Computed values

Task: estimate the HSE06 on r2SCAN+rVV10 geometries result for an α-In2Se3-type single layer of AlInSe2Te whose five atomic planes run Se, Al, Te, In, Se from the bottom up (the polar form is the one with its fourfold metal below, in the reversed form with its fourfold metal above, on the polar form's lattice) (remark: not checked against measurements; rough at this method's coarser settings).
Answer: energy relative to the polar phase -92.30 meV per 5-atom cell

Task: estimate the r2SCAN-D4/SMD//B3LYP-D4 with no outer waters and a literature proton hydration energy result for the aqueous reduction [Cu(C4H4O4)(H2O)5] + e⁻ → [Cu(C4H4O4)(H2O)]⁻ + 4 H2O (ligand, in any protonation state: succinate) (remark: the same calculation in ωB97M-V/SMD missed its lab check; the method's mean absolute error on like measurements is 0.26 V).
Answer: standard reduction potential E° versus the standard hydrogen electrode -0.10 V

Task: estimate the r2SCAN+rVV10 result for initially bare Si(100), with buckled dimers (p(2×2)), after adsorbing 8.5 I per nm² (1.18 nm² cell) (remark: a rebuilt layer, which a real surface needn't reach).
Answer: N_broken (back bonds, per cell) 4

Q: What does r2SCAN ΔSCF on r2SCAN+rVV10 geometries give for an N atom (in Cl3H2NW; bonded to 2 H and W) of the adsorbed product of the step O-WCl4* + NH3 → O-WCl3(NH2)* + HCl (earlier: WCl5 binds at O-H and loses Cl as HCl) on α-cristobalite SiO2(101) slab with single (Q3) silanols at a coverage of 4.9 nm⁻² (coverage 0.61 per nm²) (remark: its lab check passed, but had no case like this; the product may have lower forms)?
A: The BE(N 1s) relative to E_vac of the surface prior to adsorption (single-line experimental calibration) is 404.38 eV.